compound & system & functional & Ge–F–Ge valence angle [°] \\
\hline
germanium-I & defect pair of fluorine at an interstitial site and a carbon substitutional, at the measured lattice, charge +1, Cs symmetry, atom: the defect's F, with 2 Ge as neighbours & DFT-r2SCAN & 150 \\